First-principles data

1. A15 Nb3Si, +1.6% uniaxial strain along [001]: PET-OMat-S (machine-learned potential) energy difference ΔE with respect to the unstrained lattice 1.412 meV per atom, uniaxial stress (+ tensile, − compressive) 1.868 GPa
2. brownmillerite Sr2In2O5, -0.5% uniaxial strain along [010]: r2SCAN energy difference ΔE with respect to the unstrained lattice 0.186 meV per atom, uniaxial stress (+ tensile, − compressive) -0.634 GPa
3. InAl5P2As4 in P3m1, -1% biaxial strain in the (0001) plane: GFN1-xTB (tight binding) energy difference ΔE with respect to the unstrained lattice 1.620 meV per atom, mean biaxial stress (tension positive) -1.197 GPa
4. MnAgCuAl in F-43m, -2% biaxial strain in the (001) plane: MACE-MPA-0 (machine-learned potential) energy difference ΔE with respect to the unstrained lattice 1.060 meV per atom, mean biaxial stress (tension positive) -0.447 GPa
5. Ag4WO5 in I4/m, +1% biaxial strain in the (001) plane: PBEsol energy difference ΔE with respect to the unstrained lattice 0.754 meV per atom, mean biaxial stress (tension positive) 1.294 GPa
6. Ba6SSe3Te2 in C2/m, -0.8% biaxial strain in the (100) plane: r2SCAN energy difference ΔE with respect to the unstrained lattice 1.631 meV per atom, mean biaxial stress (tension positive) -0.778 GPa
7. chalcopyrite silver thiogallate, +1.2% biaxial strain in the (100) plane: PET-MAD-S 1.6+D3(BJ) (machine-learned potential) energy difference ΔE with respect to the unstrained lattice 1.118 meV per atom, mean biaxial stress (tension positive) 0.672 GPa
8. chalcopyrite silver indium selenide, +2.4% uniaxial strain along [001]: SevenNet-l3i5 (machine-learned potential) energy difference ΔE with respect to the unstrained lattice 1.158 meV per atom, uniaxial stress (+ tensile, − compressive) 0.549 GPa
9. C6FI2N3O6 in C2, +2% uniaxial strain along [001]: r2SCAN+D3(BJ) energy difference ΔE with respect to the unstrained lattice 0.176 meV per atom, uniaxial stress (+ tensile, − compressive) 0.166 GPa
10. Ru2CoNiSi4 in Cmmm, +1.5% biaxial strain in the (010) plane, other dimensions held: r2SCAN energy difference ΔE with respect to the unstrained lattice 8.060 meV per atom, mean biaxial stress (tension positive) 7.275 GPa
11. In2Ga3As5 in Imm2, +3% biaxial strain in the (001) plane, other dimensions held: PBEsol energy difference ΔE with respect to the unstrained lattice 17.66 meV per atom, mean biaxial stress (tension positive) 3.655 GPa
12. tetradymite-type Bi2Te2Se in R-3m, +0.75% uniaxial strain along [1-100]: r2SCAN+D3(BJ) energy difference ΔE with respect to the unstrained lattice 0.334 meV per atom, uniaxial stress (+ tensile, − compressive) 0.434 GPa